DFT results

water-solvated [WO₂(H₂PO₄)(OH)(H₂O)₂] complex, distorted octahedral, singlet, ligand bound by 1 phosphoryl O, protonated at phosphoryl O ×2; ligand, in any protonation state: phosphate by ωB97M-V/SMD//B3LYP-D4 with no outer waters -> Wiberg bond order from W to the ligand's phosphoryl O 0.53, lowest Wiberg bond order from W to oxo 1.69, highest Wiberg bond order from W to oxo 1.71, Wiberg bond order from W to hydroxide 0.82, Wiberg bond order from W to water 0.22